Within r2SCAN, Ba2Sn8Bi (space group P-1, No. 2) is found to have an elastic constant (C44) of 17.7 GPa, an elastic constant (C55) of 24.6 GPa, an elastic constant (C66) of 19.6 GPa, an elastic constant (C14) of 4.9 GPa, an elastic constant (C15) of -5.3 GPa and an elastic constant (C16) of 3.7 GPa. Within r2SCAN+rVV10, ordered Ca4As2.5P0.5 (space group I-4, No. 82) is found to have an elastic constant (C16) of -2.5 GPa. Within r2SCAN+U, Ti2VO4 (space group Fdd2) is found to have an elastic constant (C44) of 79.9 GPa, an elastic constant (C55) of 96.5 GPa and an elastic constant (C66) of 98.5 GPa. Ba2Cd2As3 (space group C2/m, No. 12) was studied in r2SCAN+rVV10, where its elastic constant (C46) equals -2.6 GPa.